r2SCAN+rVV10 predicts that RP Ca2TiO4 (P42/ncm film in (001) orientation, strained +2% along both in-plane directions) (remark: not checked against measurements) has an energy of the strained cell relative to the stress-free cell of 24.7 meV per formula unit and a ⟨σ∥⟩ (tension positive) of 2.0 GPa.

ωB97M(2)//PBE0-D3(BJ) predicts that the gas-phase reaction CF3Cl → CF2Cl + F has a bond dissociation enthalpy at 298 K of 510.4 kJ/mol.

HSE06 + transition-state theory with a kT/h prefactor predicts that a regular O atom near the amorphous Al2O3/bixbyite In2O3(001) heterojunction (5.2 Å into the amorphous Al2O3 from interface 1, total charge +1, reaction: among the atoms of O-H, a step that breaks Al-O, Al-O and O-H and forms In-O, Al-O, Al-O, Al-O and O-H) (remark: one path at one site in one model; a more direct path may be much lower; not checked against measurements) has a log10(kf/s⁻¹) with zero-point energy correction at 125 °C of 4.8, a log10(kf/s⁻¹) with zero-point energy correction at 400 °C of 8.3, a log10 of the reverse-reaction rate per second with zero-point vibrational energy correction, 125 °C of -2.8 and a log10 of the reverse-reaction rate per second with zero-point vibrational energy correction, 400 °C of 3.8.

hybrid DFT (HSE06) gives substitutional F on the O site in amorphous Ga-Zn-O (Ga:Zn = 1:1) (in place of an O atom that had two Ga neighbors at 1.83 and 1.88 Å and one Zn neighbor at 1.99 Å) (remark: a learned potential made the glass; not checked against measurements; one site in one model) a V_O filling energy per ½F2 (charge 0 vacant, +1 occupied, εF at the CBM, negative if energy is released) of -3.90 eV and a V_O filling energy per ½F2 (charge +2 vacant, +1 occupied, εF at the CBM, negative if energy is released) of -5.30 eV.

r2SCAN+rVV10 predicts that an O atom (in C2H4O; bonded to C, and to 2 Al of the surface) of reacted MeCHO (bonded to the surface, from which H2O came loose) on a-Al2O3 functionalized with OH at 7.2 groups/nm² (areal coverage of 0.90 per square nanometer) (remark: one small patch, and a learned potential made the glass; the surface is metastable, as it has a lower form; other products may be lower) has a bond distance R(O–C) of 1.45 Å, a shortest adsorbate–surface O–Al distance of 1.89 Å, a d_max(O–Al_surf) of 2.01 Å and a height relative to the topmost heavy atom of the surface before adsorption of -2.4 Å.

ωB97M-V/SMD//B3LYP-D4 predicts that the aqueous-phase H2O2/NH3 oxidation of the Si–Si bond in a Si(OH)3-SiH3 cluster representing silicon (stepwise oxidation mechanism, with 3 additional explicit waters, etchant as a preformed complex at 1 M) (remark: this method missed its lab check) has a ΔEel(separated reactants → reactant complex) of -51.8 kJ/mol, an electronic energy of the Si–O bond-forming first transition state with respect to the separated reactants of -25.3 kJ/mol, an E_elec rel. to isolated reactants (INT, adduct) of -48.5 kJ/mol, an electronic energy of the second transition state relative to the separated reactants (Si-O forms, Si-Si breaks, O-O breaks and H transfer) of -15.1 kJ/mol and an electronic energy ΔE of the product complex referenced to the free reactants of -602.3 kJ/mol.

LAK ΔSCF on r2SCAN geometries gives an In atom (with a share of the trapped electrons; neighbours O at 2.17, 2.23, 2.35 and 2.37 Å; nearest metal Ga at 2.71 Å; 1.99 Å from the defect) at an O vacancy (charge 0; the missing O was bonded to 1 In and 2 Ga; nearest metals Ga at 1.7 Å, In at 2.0 Å, Ga at 2.1 Å, Ga at 3.0 Å and Zn at 3.3 Å) in a-InGaZnO4 model prepared by cooling at 270 K/ps (remark: not checked against measurements; a learned potential made the glass) a XPS chemical shift ΔEb of the In 3d level relative to its mean in the defect-free film of -0.07 eV.

rev-vdW-DF2 predicts that the band of the antisymmetric C-H stretch of CH3 bonded to N (6 modes per cell) at the reacting site after the step Ge-H* + Hf(NEtMe)4 → Ge-Hf(NEtMe)3* + HNEtMe on Ge(100)-(2×1), with one H on each dimer atom (1.3 nm² cell) (remark: not checked against measurements; the product may have lower forms) has a per-cell infrared absorption intensity for light polarized normal to the surface of 26 km/mol.

RPBE ΔSCF on r2SCAN+rVV10 geometries predicts that an F atom (bonded to Ru of the surface; F-surface Ru 2.01 Å) of reacted ClF3 (split into ClF2 (on Ru) and F (on Ru)) on Ru(0001) surface with a monolayer of hydrogen adsorbed at fcc hollow sites (areal coverage of 0.99 per square nanometer) (remark: not checked against measurements; other products may be lower) has a core-level shift (CLS) of F 1s, after addition of the surface's pre-adsorption work function, with respect to the mean over the distinct F atoms bound to Cl in the free ClF3 molecule of -6.19 eV.

hybrid DFT (HSE06) predicts that V_O in an Pt(111)/m-HfO2(010)/Pt(111) stack (distance to the outermost electrode plane 2.1 Å, interface 2, neighbours: 3 Hf, 1 Pt, sheet density 9.4×10¹³ cm⁻²) (remark: one site in one model; run without spin) has an electrons donated by the defect to the electrode (Bader) of 0.87.

hybrid DFT (HSE06) gives polar orthorhombic (Pca21) HfO2 with Y on 12.5% of the cation sites and F on 6.25% of the anion sites (stress-free, one quasi-random Hf28Y4O60F4 cell) (remark: not checked against measurements) a one third of the trace of the optical dielectric tensor of 4.23.

ωB97M-V//ωB97X-D3(BJ) gives gaseous Rh(NO) (name: nitrosylrhodium) a ground-state multiplicity of 1.

transition-state theory on HSE06-D3(BJ)//r2SCAN+rVV10 predicts that tricarbonyl(trimethylenemethane)ruthenium adsorbed on a full inhibitor layer of butyl(dimethylamino)dimethylsilane (bound by SiMe2(nBu)(NMe2) + H* → SiC6H15* + C2H7N; 2.1 per nm²), less one molecule per cell, on amorphous SiO2 with 4.1 OH per 100 Å² of surface (1.45 nm² supercell, gas pressure 10 Pa) (remark: not checked against measurements; one patch of a glass that a learned potential made; the slab has a lower form; with estimated vibrations) has a log10 θeq of the intact molecule at 250 °C, neglecting reactions of -7.5.

r2SCAN+rVV10 predicts that substitutional La on the Zr site with a paired O vacancy at the 180° domain boundary on the (010) plane in polar Pca2₁ ZrO2 (no sign change of the tetragonal X2⁻ mode, polar layers in register, net charge +1, defect at fractional positions (0, 0, 0) and (0.25, -0.25, 0.25) of the nonpolar parent, O site with CN = 3, wall area 54 Å² per defect, wall migration by the shift-inside path (O stays in its cation tetrahedron)) (remark: not checked against measurements) has a pristine-wall migration barrier for the same area of wall of 0.096 eV.

r2SCAN+rVV10 gives free-standing HfO2(111) (rhombohedral R3 parent phase, thickness of 5 cation layers) (indexed on a 5.1 × 5.1 × 5.1 Å cell, with 2 H2O taken up on each face per 44 Å² cell, faces named by its polarization as cut) (remark: not checked against measurements; the film left that phase as it relaxed, and what it became depends on the search) a mean distance from OH to its 2 neighboring cations at the surface with positive polarization charge of 2.12 Å and a mean Bader charge on OH bonded to 2 cations at the positive polar face of -0.68 e.

a mean-field microkinetic model on rev-vdW-DF2 (worse than guessing on published processes) predicts that thermal ALD of TiAl on Al-terminated γ-TiAl(110) from Ti(N(CH3)2)4, then AlI3, then H2 (doses: 10 Pa for 2 s then 100 Pa for 10 s then 100 Pa for 10 s, with 5 s purges) (remark: this model missed its lab check; the model has no sink for the precursor's carbon, so any that stays limits growth; saturation is unsure, as dense layers rebuild the surface; etching, with solid TiC favoured; that may be false, as this functional puts deposition too far uphill) has a net growth per cycle (GPC) of Al at 300 °C of -0.78 atoms/nm² and a net growth per cycle (GPC) of Ti at 300 °C of -0.78 atoms/nm².

transition-state theory on r2SCAN+rVV10 predicts that the reaction butanal → C4H7O* + H* (as an enolate) on amorphous MoO3 with 4.1 OH per nm² (a model of molybdenum's native oxide) (1.46 nm² cell, gas at 10 Pa) (remark: this method missed its lab check on sticking probabilities; a by-product's leaving isn't counted; one patch of a glass that a learned potential made; the product can fall back, so it assumes a further step that takes 1 s; with estimated vibrations) has a log10 of the net rate per site in s⁻¹ at 150 °C, ignoring competing reactions of -9.3, a log10 of the net rate per site in s⁻¹ at 250 °C, ignoring competing reactions of -10.3, a log10 of the net rate per site in s⁻¹ at 350 °C, ignoring competing reactions of -11.0 and a log10 of the net rate per site in s⁻¹ at 450 °C, ignoring competing reactions of -11.5.

DFT (r2SCAN) gives an In atom (neighbours O at 2.12, 2.14, 2.20 and 2.38 Å; H at 1.74 Å; nearest metal Zn at 3.10 Å; 1.74 Å from the defect) at an O vacancy holding one H (charge -1; as H on metal; the missing O was bonded to 3 In; nearest metals In at 2.1 Å, In at 2.1 Å, In at 2.2 Å, Ga at 3.3 Å and In at 3.3 Å) in amorphous In-Ga-Zn oxide (In:Ga:Zn = 2:1:2) (remark: such values missed their lab check, which had only other elements; a learned potential made the glass; metals trap two of the electrons, and in HSE06 such forms are almost never as stable as charge +1) a QCC C_Q for In-115 of 259 MHz and a ηQ of 0.85.

r2SCAN+rVV10 gives MoO2Cl2 adsorbed on the clean Cu(111) surface (1.14 intact molecules per nm²) (remark: partly dissociated, with a bond stretched by over 18%; at best metastable, as a reacted form is lower in r2SCAN+rVV10) a deformation energy of the substrate of 0.18 eV, a deformation energy of the adsorbate of 3.13 eV, an interaction energy between the deformed adsorbate and the deformed surface of -4.77 eV, an adsorption energy contribution from nonlocal vdW correlation of -0.60 eV, a zero-point energy change upon adsorption (ΔZPE) of -0.02 eV and a highest harmonic ν̃ of the adsorbate of 989 1/cm.

rev-vdW-DF2 gives the surface reaction AlH(CH3)Cl_ads → Al(CH3)Cl_ads + H_ads on Al3Sc(111), Al/Sc termination (remark: this method puts whole depositions too far uphill) a ΔE_rxn (species adsorbed separately) of -0.40 eV.

HSE06 on r2SCAN geometries gives an O atom (bonded to 2 Ga and 1 Zn; 2.84 Å from the defect) at an O vacancy holding two H (charge 0; as two H on metals; the missing O was bonded to 2 In, 1 Ga and 1 Zn; nearest metals Ga at 2.2 Å, Zn at 2.2 Å, In at 2.2 Å, In at 2.3 Å and In at 3.6 Å) in amorphous indium gallium zinc oxide with an atomic ratio of In:Ga:Zn = 10:1:1 (remark: such values missed their lab check; a learned potential made the glass) a ¹⁷O quadrupole coupling constant (C_Q) of 4.56 MHz.

ωB97M-V//ωB97X-D3(BJ) gives the gas-phase dissociation VO(OMe)3⁺ → V(OMe)3⁺ + O (remark: not checked against measurements) an E_diss at 0 K of 3.04 eV.

PBE0-D3(BJ)/SMD//B3LYP-D4 gives the aqueous cleavage of the Si-O bond of Si(OH)-O at a corner of the prism Si6O9, on the edge between its two triangles, whose other corners bear H (a cluster model of SiO2) by acid hydrolysis with H3O⁺ (3 extra explicit H2O, [etchant] = 1 M, associative pathway) (remark: this method missed its lab check; probably too high, as the hydronium must stay beside the bond) a Gibbs free energy of association of the separated reactants into the reactant complex at 25 °C of 28.4 kJ/mol, an activation free energy from the separated reactants to the first transition state (Si–O bond formation) at 25 °C of 79.6 kJ/mol, a free energy of intermediate 1 (adduct) at 25 °C with respect to the separated reactants of 78.0 kJ/mol, a ΔG of TS2 vs. separated reactants (H transfer, 25 °C) of 99.6 kJ/mol, a ΔG(IM2) relative to isolated reactants (adduct, T = 25 °C) of 100.6 kJ/mol and a relative Gibbs energy of the post-reaction complex (25 °C, separated reactants as zero) of 36.6 kJ/mol.

r2SCAN+rVV10 predicts that O-deficient, Pb-doped monoclinic HfO2 (P21/c), 3.12% of cation sites holding Pb and 1.56% of O sites empty for charge neutrality (cell and ions relaxed to zero stress, single Hf31PbO63 SQS cell) has a one third of the trace of the static dielectric tensor at fixed strain of 17.9, a minimum principal static dielectric constant (clamped, constant strain) of 14.9, an intermediate principal component of the static permittivity tensor (clamped) of 18.9 and a largest principal static dielectric constant at fixed strain of 20.0.

r2SCAN+rVV10 gives InMe3 adsorbed on TiN(111), with a full layer of O in the places of the next N, and H on one O in three (coverage 1.08 per nm², intact) (remark: an idealized termination) a deformation energy of the substrate of 0.10 eV, a deformation energy of the adsorbate of 0.28 eV, an interaction energy between the deformed adsorbate and the deformed surface of -1.66 eV and an adsorption energy contribution from nonlocal vdW correlation of -0.46 eV.

DFT (PBEsol) predicts that the band of the Ge-H stretch of GeH bonded to three Si (one mode per cell) at the reacting site after the step H* + H* → H2(g) (with one atom from each of two neighbouring top atoms that aren't dimerised (SiH-H and GeH-H); each site atom also has an outer H) on Si(001)-(2×1):H surface (cell covering 2.4 square nanometres) (remark: the product may have lower forms) has a mean bond length ⟨r⟩ of the stretching bonds of 1.546 Å.

PBEsol ΔSCF on HSE06 geometries gives an In atom (bonded to 5 O at 2.03 to 2.31 Å; 3.1 Å from the defect's centre; 2.4 Å into the amorphous InGa3Zn2O8 from the interface) at an O vacancy with added 2 H (charge +4; 0.7 Å into the amorphous InGa3Zn2O8 from the interface) in a stack of amorphous Al2O3 on amorphous InGa3Zn2O8 (remark: atoms' shifts narrowly missed their lab check; one small model of the interface; includes a wider rearrangement of the stack; the passivant doesn't stay bonded at the defect) an EB − ⟨EB⟩ for In 3d (average taken inside the amorphous InGa3Zn2O8 without the defect) of 0.80 eV, an initial-state term of the In 3d XPS chemical shift, measured from the mean peak position within the amorphous InGa3Zn2O8 layer of the model without the defect of 0.84 eV and a ΔBE(In 3d), final-state component, w.r.t. avg. BE inside defect-free a-InGa3Zn2O8 of -0.04 eV.

binary-encounter-Bethe (BEB) theory on Hartree-Fock orbitals with an ωB97M-V threshold gives gaseous GeCl2(NEt2) (name: dichloro(diethylamido)germanium) (remark: not checked against measurements; its ionization threshold is unsure) a maximum total electron ionization cross section σ_max of 21.4 Å² and an electron ionization (EI) cross-section peak energy of 73 eV.

LAK on r2SCAN geometries gives an O atom (bonded to 2 Ga and 1 Zn; 3.21 Å from the defect) at an O vacancy holding one H (charge -1; as H on metal; the missing O was bonded to 2 Ga and 1 Zn; nearest metals Ga at 1.7 Å, Zn at 1.8 Å, Ga at 2.5 Å, Zn at 3.1 Å and Zn at 3.3 Å) in amorphous Ga-Zn oxide (Ga:Zn = 1:5) (remark: such values missed their lab check; a learned potential made the glass; metals trap two of the electrons, and in HSE06 such forms are almost never as stable as charge +1) a ¹⁷O quadrupole coupling constant (C_Q) of 5.04 MHz.

DFT (r2SCAN) predicts that polar orthorhombic (Pca21) Hf0.5Zr0.5O2 with Sc on 6.25% of the cation sites and compensating vacancies on 1.56% of the O sites ((001) film at -1% biaxial strain, one quasi-random Hf15Zr15Sc2O63 cell, single domain, axis 1 the long one and 3 along the polarization as counted from fluorite) (remark: not checked against measurements) has a d33,eff of a clamped film along the film normal of -2.08 pm/V.

ωB97X-D3(BJ) predicts that the transition structure for the gas-phase addition of MoO2Br2 to the NHSiH2NHSiH2 ring to form MoO2(NHSiH2NHSiH2Br)Br (singlet path; second reactant: a molecular model of a silazane ring of two Si; surface modeled: silicon nitride) has a r_Mo–Br (breaking bond) of 2.63 Å, a Mo-Br Mayer bond order (breaking bond) of 0.65, a r_Si–N (breaking bond) of 1.99 Å, a Si-N Mayer bond order (breaking bond) of 0.64, a bond-forming Mo···N distance of 2.13 Å and a Mo–N Mayer bond order (forming bond) of 0.57.

ωB97M-V//ωB97X-D3(BJ) predicts that the gas-phase dissociation SnMe2(OH)2 → SnMe2(OH) + OH (remark: not checked against measurements) has a BDE(0 K) of 4.05 eV.